{"compound": "rutile TiO2 with 4 Ti replaced by Ta, plus 1 Ti vacancy, per 12 formula units", "system": "space group P1, lowest-energy configuration sampled, fully relaxed at zero pressure, a ≤ b in the parent rutile frame", "method": "GGA-PBEsol", "remark": "not checked against measurements; the rutile cell can't hold a distortion that may lower it; functionals disagree on whether it's polar; undoped rutile TiO2 comes out much too soft; includes local shifts around the defects", "average Ti polar off-centering along a [Å]": 0.019, "average polar shift of Ti in the b direction [Å]": 0.024, "average Ti polar off-centering along c [Å]": 0.020}
{"compound": "SrTiO3 (perovskite)", "system": "(001)-oriented film under -3% biaxial strain, space group I4cm, pseudocubic setting with a ≤ b", "method": "r2SCAN+rVV10", "remark": "not checked against measurements; omits the quantum motion that keeps real SrTiO3 non-polar", "average Ti polar off-centering along a [Å]": 0.000, "average polar shift of Ti in the b direction [Å]": 0.000, "average Ti polar off-centering along c [Å]": 0.143}
{"compound": "rutile TiO2 with 1 Pb for Ti and 2 F for O in 8 formula units", "system": "lowest arrangement found, stress-free, space group Imm2, the ideal rutile cell's axes a ≤ b", "method": "DFT-LDA", "remark": "not checked against measurements; undoped rutile TiO2 comes out much too soft; includes local shifts around the defects", "average Ti polar off-centering along a [Å]": 0.015, "average polar shift of Ti in the b direction [Å]": 0.015, "average Ti polar off-centering along c [Å]": 0.000, "P_ionic from formal oxidation states [μC cm⁻²]": 4.4}
{"compound": "TiO2 in its rutile form", "system": "(101) film strained 25% of the way to the lattice of MoO2, space group P1, the ideal rutile cell's axes", "method": "r2SCAN+rVV10", "remark": "not checked against measurements; its symmetry isn't settled; undoped rutile TiO2 comes out much too soft", "average Ti polar off-centering along a [Å]": 0.000, "average polar shift of Ti in the b direction [Å]": 0.000, "average Ti polar off-centering along c [Å]": 0.000, "P_ionic from formal oxidation states [μC cm⁻²]": 0.0}
{"compound": "Ruddlesden-Popper Sr3Ti2O7 with 2 La and 2 Na substituting for Sr per 2 formula units", "system": "lowest arrangement found, stress-free, space group Cc, the ideal Ruddlesden-Popper cell's axes a ≤ b", "method": "DFT-LDA", "remark": "not checked against measurements; includes local shifts around the defects", "average Ti polar off-centering along a [Å]": 0.006, "average polar shift of Ti in the b direction [Å]": 0.006, "average Ti polar off-centering along c [Å]": 0.099}
{"compound": "rutile-phase TiO2 doped substitutionally with 1 Zn in place of Ti and interstitially with 2 H per 8 formula units", "system": "lowest-energy configuration found, relaxed to zero stress, space group Cm, parent rutile axes with a ≤ b", "method": "DFT-LDA", "remark": "not checked against measurements; undoped rutile TiO2 comes out much too soft; includes local shifts around the defects", "average Ti polar off-centering along a [Å]": 0.070, "average polar shift of Ti in the b direction [Å]": 0.038, "average Ti polar off-centering along c [Å]": 0.000, "P_ionic from formal oxidation states [μC cm⁻²]": 10.2}
{"compound": "TiO2:La,Mo (rutile, 2 La_Ti + 1 Mo_Ti in 8 f.u.)", "system": "space group P1, lowest-energy configuration sampled, fully relaxed at zero pressure, a ≤ b in the parent rutile frame", "method": "GGA-PBEsol", "remark": "not checked against measurements; the rutile cell is partly reconstructed; undoped rutile TiO2 comes out much too soft; includes local shifts around the defects", "average Ti polar off-centering along a [Å]": 0.059, "average polar shift of Ti in the b direction [Å]": 0.084, "average Ti polar off-centering along c [Å]": 0.237}
{"compound": "perovskite CaTiO3 with 1 Sc for Ti and 1 F for O in 8 formula units", "system": "lowest arrangement found, stress-free, space group P1, pseudocubic axes a ≤ b ≤ c", "method": "DFT-LDA", "remark": "not checked against measurements; functionals disagree on how polar it is; includes local shifts around the defects", "average Ti polar off-centering along a [Å]": 0.018, "average polar shift of Ti in the b direction [Å]": 0.007, "average Ti polar off-centering along c [Å]": 0.000}